Calculated properties

Compound	Case	Method	Remark	ε_vert(-1 → -2) − E_VBM of 4H-SiC [eV]	Reorganization energy in the final charge state, q = -1 → -2 [eV]	ε_vert(-2 → -1) − E_VBM of 4H-SiC [eV]	Reorganization energy in the final charge state, q = -2 → -1 [eV]	Offset ΔQ of the potential energy minima in the configuration coordinate diagram, -1/-2 [amu^½ Å]
a Si vacancy near the interface of SiO2 on 4H-SiC(11-20)	6.8 Å into the 4H-SiC from interface 1, at a site bonded to 4 C	HSE06	one site in one model; this method missed its lab check	2.90	0.39	2.15	0.36	0.9